Simulation summary

A Zn atom (neighbours O at 1.93, 1.95 and 2.03 Å; H at 1.65 Å; nearest metal Zn at 2.54 Å; 1.65 Å from the defect) at an O vacancy holding two H (charge 0; as two H on metals; the missing O was bonded to 1 In, 1 Ga and 1 Zn; nearest metals Zn at 2.1 Å, In at 2.1 Å, Zn at 2.7 Å, Ga at 3.0 Å and Ga at 3.1 Å) in amorphous InGaZnO4 (cooled at 3 K/ps) was studied in LAK ΔSCF on r2SCAN geometries (remark: not checked against measurements; a learned potential made the glass), where its zinc 2p core-level binding energy minus its mean value in the film without defects equals 0.05 eV.